Computed values

r2SCAN ΔSCF on r2SCAN+rVV10 geometries run on fluorinated (-111) facet of m-HfO2 (θ_F = 18.3 nm⁻²), surface Hf atom (bonded to 4 F and O, and to 2 N of the adsorbate; 0.3 Å above the adsorbate-free surface's top heavy atom) beside intact adsorbed Sn(NMe2)4, adsorbed at an areal density of 0.76/nm² (remark: its lab check passed, but had no case like this; the surface is metastable, as it has a lower form; a bond of the surface opens; less sure, as electrons probably drifted into a level that the hole pulls down; less sure for a transition metal in a compound) finished: core-level Hf 4f7/2 binding-energy shift (relative to the substrate's own line) = 0.80 eV, final-state (screening) part of the Hf 4f7/2 shift (relative to the substrate's own line) = 0.24 eV